DFT results

According to r2SCAN+rVV10, the band of the antisymmetric Si-O stretch of O bonded to two Si (one mode per cell) at the reacting site after the step O-H* + SiH2I2 → O-SiH2I* + HI on a-SiO2 (4.1 OH/nm²) (1.5 nm² cell) (remark: one small patch, and a learned potential made the glass; the product may have lower forms) has a mean length of the bonds involved in the stretch of 1.617 angstrom and a Cartesian spring constant between the bonded atoms along the internuclear axis of 26.9 eV/Å².
According to PBEsol, the band of the symmetric Si-H stretch of SiH3 bonded to Si (one mode per cell) at the reacting site before the step SiH3* → SiH* + H2(g) (at two bonded surface atoms (Si-SiH3 and Si-H)) on H/Si(110) (H-capped everywhere but the reacting site) (1.3 nm² cell) has a mean length of the bonds involved in the stretch of 1.501 angstrom.
According to PBEsol, the band of the symmetric N-H stretch of hydrogen-bonded NH2 bonded to Si (one mode per cell) at the reacting site after the step N-H* + MoF6 → N-MoF5* + HF on β-Si3N4(0001) with 6.0 NH2/nm² and 6.0 NH/nm² (1.5 nm² cell) (remark: the product may have lower forms) has a mean length of the bonds involved in the stretch of 1.025 angstrom.
At the r2SCAN+rVV10 level, the band of the symmetric C-H stretch of CH3 bonded to O (one mode per cell) at the reacting site after the step O-H* + Hf(MeCp)2Me(OMe) → O-Hf(MeCp)2(OMe)* + CH4 on hydroxylated α-Al2O3(0001) surface with 15.3 bridging OH groups per nm² (1.4 nm² cell) (remark: the product may have lower forms) shows a mean length of the bonds involved in the stretch of 1.103 angstrom and a Cartesian spring constant between the bonded atoms along the internuclear axis of 26.8 eV/Å².